Computed values

Compound & Symmetry & Method & Result \\
\hline
La5Co2Zn2 & Cmce & r²SCAN & reflectance (450 nm) 57 %; reflectance (550 nm) 61 %; reflectance (633 nm) 62 %; reflectance (650 nm) 62 % \\
Na4LiBr5 & C2/m & r2SCAN+rVV10 & theoretical band gap 5.1 eV \\
Y$_5$Ge$_3$C & P6$_3$/mcm, No. 193 & r²SCAN & volume 23 Å³/atom \\
Tl2Ra2Cu2HgO8 & I4mm & r²SCAN & energy of formation -1.3 eV/atom \\
Ba$_2$In$_2$As$_2$P & C2/m, No. 12 & r2SCAN+rVV10 & mean interband ε2 from 800 to 2500 nm 5.5 \\
C12H10ClN3O4 & P-1 & HSE06 & theoretical band gap 3.0 eV \\
Pd$_5$InAl$_2$ & I4/mmm, No. 139 & r²SCAN & bulk modulus 159 GPa \\
Nd$_4$FeOS$_6$ & P6$_3$mc, No. 186 & r²SCAN & energy of formation -2.3 eV/atom \\